{"compound": "Zn2MnSnO6", "space_group": "C2", "method": "r2SCAN+U+rVV10", "crystal density [g/cm3]": 5.94, "energy above the convex hull of competing phases [meV per atom]": 60}
{"compound": "Co2GaTaS6", "space_group": "R-3m", "method": "r2SCAN+rVV10", "crystal density [g/cm3]": 5.57, "energy above the convex hull of competing phases [meV per atom]": 45, "cohesive energy of the solid [eV per atom]": 4.76, "density of states at the Fermi energy [per eV per atom]": 0.27}
{"compound": "MnFe2Co", "space_group": "I4/mmm", "method": "r²SCAN", "crystal density [g/cm3]": 7.98, "energy above the convex hull of competing phases [meV per atom]": 195, "cohesive energy of the solid [eV per atom]": 4.28, "density of states at the Fermi energy [per eV per atom]": 0.53}
{"compound": "Br₃F₅", "space_group": "Cm", "method": "r2SCAN+rVV10", "crystal density [g/cm3]": 3.93, "energy above the convex hull of competing phases [meV per atom]": 17, "cohesive energy of the solid [eV per atom]": 1.89}
{"compound": "MnRe₆B₃", "space_group": "P6₃mc", "method": "r²SCAN", "crystal density [g/cm3]": 17.12, "energy above the convex hull of competing phases [meV per atom]": -5, "cohesive energy of the solid [eV per atom]": 6.98, "density of states at the Fermi energy [per eV per atom]": 0.47}
{"compound": "La2Tc3O9", "space_group": "Pmma", "method": "HSE06", "crystal density [g/cm3]": 6.60, "energy above the convex hull of competing phases [meV per atom]": 36}
{"compound": "CuHfGeAs", "space_group": "P4/nmm", "method": "r²SCAN", "crystal density [g/cm3]": 9.89, "cohesive energy of the solid [eV per atom]": 4.81, "density of states at the Fermi energy [per eV per atom]": 0.127}
{"compound": "Cu₃NiCo₂As₃", "space_group": "P2₁/m", "method": "r2SCAN+rVV10", "crystal density [g/cm3]": 8.64, "energy above the convex hull of competing phases [meV per atom]": 71, "cohesive energy of the solid [eV per atom]": 4.16, "density of states at the Fermi energy [per eV per atom]": 0.38}
{"compound": "half-Heusler NiYSb", "method": "r²SCAN", "crystal density [g/cm3]": 7.05, "energy above the convex hull of competing phases [meV per atom]": -57, "cohesive energy of the solid [eV per atom]": 4.76}
{"compound": "MgTe", "space_group": "P4₂/mmc", "experimental value": "MgTe (phase not stated): cohesive energy = 132 kcal/mol (four-coordinate structure); MgTe (wurtzite, P63mc): density = 3.85 g/cm³", "method": "r2SCAN+rVV10", "crystal density [g/cm3]": 3.87, "energy above the convex hull of competing phases [meV per atom]": 243, "cohesive energy of the solid [eV per atom]": 2.95}
{"compound": "CoMnAs", "space_group": "Pnma", "method": "r²SCAN", "crystal density [g/cm3]": 7.87, "energy above the convex hull of competing phases [meV per atom]": 37, "cohesive energy of the solid [eV per atom]": 3.90, "density of states at the Fermi energy [per eV per atom]": 0.25}
{"compound": "WPtSe₄", "space_group": "P4₂/mcm", "method": "r2SCAN+rVV10", "crystal density [g/cm3]": 6.61, "energy above the convex hull of competing phases [meV per atom]": 259, "cohesive energy of the solid [eV per atom]": 4.49}